Simulation summary

According to HSE06+SOC, mobile electrons in BaBe₂Si₂O₇ (#31) has a Seebeck coefficient at 300 K and a carrier concentration of 1e+18 cm⁻³ of -389 μV K⁻¹, a Seebeck coefficient at 300 K and a carrier concentration of 1e+19 cm⁻³ of -199 μV K⁻¹ and a Seebeck coefficient at 300 K and a carrier concentration of 1e+20 cm⁻³ of -61 μV K⁻¹.